DFT results

gas-phase reaction In(iBu)3 → InH(iBu)2 + Me2C=CH2 by ωB97M(2)//PBE0-D3(BJ) (remark: not checked against measurements) => ΔH‡_298K for a single step 125.2 kJ/mol
aqueous Si-Si bond oxidation with H2O2 as the oxidant in the Si(GeH3)(SiH3)(OH)-SiH3 cluster used to model SiGe, 3 further explicit waters, etchant at 1 mol/L, multistep oxidation by LC-ωPBE-D3(BJ)/SMD//B3LYP-D4 (remark: this method missed its lab check) => Gibbs energy change ΔG for forming the prereaction complex from the separated reactants at 25 °C 17.7 kJ/mol, free energy of the adduct intermediate relative to the isolated reactants at 25 °C 84.2 kJ/mol, relative Gibbs energy of TS2 at 25 °C (forming Si–O, breaking Si–Si and O–O, 2 H transfers, separated reactants = 0) 126.4 kJ/mol, product-complex free energy at 25 °C, referenced to the free reactants -490.5 kJ/mol